Compound  Symmetry  System  Functional  Remark  Result
MgGa  I4_1/a  r2SCAN-optimized geometry  r2SCAN  -  specific Sharvin conductance, (001) plane 0.374 ×10¹⁵ S/m²; specific Sharvin conductance, (100) plane 0.499 ×10¹⁵ S/m²; specific Sharvin conductance, (110) plane 0.500 ×10¹⁵ S/m²; specific Sharvin conductance, (101) plane 0.394 ×10¹⁵ S/m²; specific Sharvin conductance, (111) plane 0.407 ×10¹⁵ S/m²
an isolated pair of neutral Zr and Tc atoms  -  lowest electronic state found, relative to the separate atoms  scalar-relativistic Hartree-Fock  not checked against measurements  pair interaction energy at an interatomic distance of 1.3 Å 41.08 eV; pair interaction energy at an interatomic distance of 1.4 Å 24.63 eV; pair interaction energy at an interatomic distance of 1.5 Å 14.66 eV; pair interaction energy at an interatomic distance of 1.6 Å 8.916 eV; pair interaction energy at an interatomic distance of 1.8 Å 3.718 eV; pair interaction energy at an interatomic distance of 2 Å 1.584 eV
low-density amorphous InGaZnO4 (5.53 g/cm³)  -  Ga atom (bonded to 4 O; 3.43 Å from the defect) at interstitial H (charge -1; as H on metal; nearest metals Ga at 1.5 Å, Ga at 2.5 Å, Zn at 2.8 Å, Ga at 3.3 Å and Ga at 3.4 Å)  r2SCAN  such values missed their lab check; a learned potential made the glass; usually not the lowest form at this charge; includes a lasting rearrangement of the glass  ⁷¹Ga C_Q 15.7 MHz; EFG asymmetry parameter η 0.66
amorphous indium-gallium oxide (1:1 In:Ga)  -  O atom (bonded to 3 In at 2.06 to 2.14 Å), defect-free, melt-quenched sample 4  LAK on r2SCAN geometries  such values missed their lab check; a learned potential made the glass  ¹⁷O NMR quadrupolar coupling parameter C_Q 3.72 MHz
clean (0001) facet of Ru  -  Hf(NO3)4 adsorbed on a full inhibitor layer of acetic acid (bound by AcOH → C2H3O2* + ½ H2; 7.6 per nm²), less one molecule per cell,, slab cell with a surface area of 1.57 nm²  transition-state theory on rev-vdW-DF2//r2SCAN+rVV10  not checked against measurements; the adsorbed precursor has a lower state, perhaps behind a barrier; the adsorbed precursor is ionized, so this holds only at about one per cell; with estimated vibrations  Arrhenius desorption activation energy of the intact molecule at 250 °C 0.68 eV; log10 of the first-order rate constant for molecular desorption in s⁻¹ at 150 °C 9.5; log10 of the first-order rate constant for molecular desorption in s⁻¹ at 250 °C 11.1; log10 of the first-order rate constant for molecular desorption in s⁻¹ at 350 °C 12.1
4H-silicon carbide  -  Ge-for-Si substitution neighboring a C vacancy (Ge_{Si}–V_{C}), 4H polytype, charge -1, spin 1/2, on the hexagonal site of C and the hexagonal site of Si, about C1 symmetry, nucleus: Si with 4 C at 1.88 to 1.90 Å, 3.09 Å from the atom with the most spin  HSE06  the isotropic part lacks core polarization  isotropic part of the ²⁹Si hyperfine tensor -32.2 MHz; A_dip(²⁹Si) (A∥ = A_iso + 2A_dip) -3.10 MHz
*CH2NH → *CH2N + *H over Pt(111)  -  -  harmonic transition-state theory on RPBE//rev-vdW-DF2  -  decadic logarithm of the forward rate coefficient in s⁻¹ at 200 °C 1.3; decadic logarithm of the forward rate coefficient in s⁻¹ at 300 °C 3.5; decadic logarithm of the forward rate coefficient in s⁻¹ at 400 °C 5.0; log10 of the site-normalized backward rate constant in s⁻¹ at unit coverages, 300 °C 3.9; log10 of the reactive sticking coefficient at 300 °C -10.0
gas-phase dissociative electron attachment e⁻ + EtOH → CH2CH2OH⁻ + H  -  parent molecule: ethanol  B2GP-PLYP-D3(BJ)//ωB97X-D3(BJ)  not checked against measurements  thermodynamic threshold (T = 0 K) 3.67 eV